First-principles data

crystal; symmetry; system; theory; remark; ΔEf(q = -1) with the Fermi energy at the VBM [eV]; ΔEf(q = -2) with the Fermi energy at the VBM [eV]
CuBeGaSe3; Cm, monoclinic; copper-on-gallium antisite defect, in the growth regime where the defect forms most readily; r²SCAN with HSE06 band edges; further charges may be stable; 0.54; 1.65